Calculated properties

According to r2SCAN+rVV10, Bi on Se's site in rock-salt PbSe (Fm-3m) has a Bader charge on Bi for defect charge state q = -1 of -0.68 e.
According to r2SCAN+rVV10, the Bi_As defect in monoclinic As₂Se₃ (P2₁/c) (on the 4e site with 3 Se neighbours at a mean 2.43 Å) has a Bader charge on Bi for defect charge state q = 0 of 1.02 e.